Simulation summary

MACE-MPA-0 (machine-learned potential) run on Na2NiSe2 (Cmc21) finished: enthalpy of formation = -0.75 eV/atom
r2SCAN run on Mg₂TiGa (P4/mmm, No. 123), Mo substituting for Ti, 1 in 8 finished: unit-cell edge length a = 4.044 Å, lattice parameter c = 4.306 Å, ⟨d⟩ from the doped site to its 12 NNs = 2.893 Å, lattice volume change on a per-atom basis = -0.986 %
SevenNet-0 (machine-learned potential) run on Sr₃SnGe₂F₁₈ (Immm, No. 71) finished: maximum phonon frequency at Γ (simulation cell) = 620.1 1/cm, E_mix (ref. SrSnF₆ and SrGeF₆, both Fm3̄m) = 3.164 meV/atom
PBEsol run on Fe₅Pt₂PdNi₂ (P4/mmm, No. 123), Co substituting for Pt, 25% Co finished: DOS near EF (about ±0.4 eV) = 0.878 states/eV per atom, spin polarisation near the Fermi level = -41.27 %, total spin moment ms of the cell = 32.97 μB, largest single-site spin moment (m_max) = 2.773 μB
LDA run on half-Heusler MgPdSb(110) surface, 6.6 Å film finished: WF = 4.57 eV
MEAM (force field) run on Pd2Ni (I4/mmm) finished: lowest zone-centre optic mode frequency (negative when imaginary) = 118.5 1/cm
HSE06 run on Sc₄Ga₂AlBN₈ (P1, No. 1) (remark: doubtful: it includes the strain energy of another functional's geometry) finished: E_mix (ref. Sc₂GaAlN₄ and Sc₂GaBN₄, both Cm) = 59.09 meV/atom
r2SCAN run on InSiTe₃, ultrathin sheet finished: E_vac − E_VBM = 5.51 eV
r2SCAN run on Cs2TaBr3ClI2 (Fmm2) finished: volume per atom = 38.2 Å3/atom
MACE-MPA-0 (machine-learned potential) run on Cs2ThI6 (P-3m1), (0001) surface, 13.7 Å film finished: E_surf = 0.03 J/m2
HSEsol run on Na2BeS2 (C2/c) finished: theoretical width of the largest electronic gap close to EF = 4.479 eV, theoretical energy gap between occupied and unoccupied states = 4.479 eV
PBEsol run on HgZnTe₂ (P1, No. 1), Al substituting for Zn (site 1 of 3), 1 in 6 finished: theoretical energy gap between occupied and unoccupied states = 0.000 eV